DFT results

r2SCAN gives Sc3In3BN7 (R3m) (remark: without LO-TO splitting) a maximum zone-center phonon frequency (no LO-TO splitting) of 690 cm-1.
r2SCAN predicts that CoPdNi2In (P3m1) (remark: without LO-TO splitting) has a maximum zone-center phonon frequency (no LO-TO splitting) of 274 cm-1.
PBEsol predicts that Mg2SeTe (P4/mmm) (remark: without LO-TO splitting) has a maximum zone-center phonon frequency (no LO-TO splitting) of 244 cm-1.
MACE-MPA-0 (machine-learned potential) predicts that AlGaSe5 (I-4) (remark: without LO-TO splitting) has a maximum zone-center phonon frequency (no LO-TO splitting) of 319 cm-1.